Calculated properties

1. monoclinic HfO2 (P21/c), interstitial C, net spin 1 μB at charge +1 and 0 μB at charge 0: DD-r²SCAN (remark: the host also self-traps holes; from an extrapolated curve; such barriers missed their lab check, and real ones can be far lower) classical hole capture barrier at charge 0 from the configuration coordinate diagram 1.88 eV
2. β-gallium oxide, platinum on the gallium site, on the Ga site with 6 O neighbours at a mean 2.00 Å, net spin 0 μB at charge +1 and 1 μB at charge 0: HISS (remark: such barriers missed their lab check, and real ones can be far lower) classical electron trapping barrier from configuration-coordinate potential energy curves, defect charge +1 before capture 0.02 eV, ΔEb for e⁻ capture (Marcus), initial charge state +1 0.02 eV
3. 4H-silicon carbide, tantalum on the silicon site, on the quasi-cubic site of Si, net spin 0 μB at charge +1 and 1 μB at charge 0: HISS (remark: from an extrapolated curve; such barriers missed their lab check, and real ones can be far lower) classical electron trapping barrier from configuration-coordinate potential energy curves, defect charge +1 before capture 0.22 eV
4. wurtzite gallium nitride (P6_3mc, #186), arsenic on the gallium site, net spin 1 μB at charge +1 and 0 μB at charge 0: HSE06 (remark: one charge is never the lowest (negative U); one vibration describes it poorly; from an extrapolated curve; such barriers missed their lab check, and real ones can be far lower) classical hole capture barrier at charge 0 from the configuration coordinate diagram 0.47 eV